DFT-HSE06 predicts that an O vacancy with added NH near the interface of SiO2 on the polar faces of 4H-SiC (0.7 Å into the amorphous SiO₂ from interface 2, the C face (0001̄) of 4H-SiC against SiO₂) (remark: one site in one model; shallow levels aren't counted) has a q(E_F = E_VBM), 4H-SiC of 1 e and a stable charge state at the CBM of 4H-SiC of 0.00 e.